When the (010) surface of Ta2O5 (Cmmm) (13.1 Å film) is calculated with PET-OMat-S (machine-learned potential), the surface energy is 0.63 J/m².